DFT results

S₅SeY₅ (C2/m) by r2SCAN → mean Bader basin volume V_Bader of Y 15.1 Å3, mean Bader basin volume V_Bader of Se 29.9 Å3, mean Bader basin volume V_Bader of S 30.4 Å3
AuGa₂Sc₃ (P4/mmm) by r2SCAN → ratio of absorption cross-section to particle volume for a small sphere suspended in water at wavelengths of 400 to 700 nm 17 μm²/μm³, ratio of absorption cross-section to particle volume for a small sphere suspended in water at wavelengths of 700 to 1350 nm 4.8 μm²/μm³
AgSrZn₃ (Cmcm) by r2SCAN → plasma energy 4.50 eV, √⟨v_F²⟩ 5.42 ×10⁵ m/s, bulk resistivity × electron mean free path 14.9 ×10⁻¹⁶ Ω m², smallest principal plasma frequency 3.64 eV, maximum plasma frequency 5.14 eV, resistivity–mean free path product along the best axis 12.3 ×10⁻¹⁶ Ω m²
Bi₂CdCs₂Mg (P4̄m2) by r2SCAN+rVV10 → valence-band separation E_v1 − E_v2 0.00 eV
BTaV (Pnma) by r2SCAN → nearest-neighbour bond length d(V–B) 2.26 Å, nearest-neighbour bond length d(Ta–B) 2.42 Å
Ca₂In₃Pt₂Sn (Cm) by r2SCAN → nearest-neighbour bond length d(Pt–Sn) 2.75 Å, nearest-neighbour bond length d(Pt–In) 2.77 Å, nearest-neighbour bond length d(Ca–Pt) 3.00 Å
BrO₂PuSr (P2₁/m) by r2SCAN+U → average net Bader charge per Sr atom 1.59 e, average net Bader charge per Pu atom 2.00 e, average net Bader charge per O atom -1.38 e, average net Bader charge per Br atom -0.82 e
Br₂Cl₆Tl₃U (C2/m) by r2SCAN+rVV10 → absolute local spin moment on U including SOC 1.01 Bohr magnetons, total spin moment M_spin with spin–orbit coupling (SOC) 0.93 μB per formula unit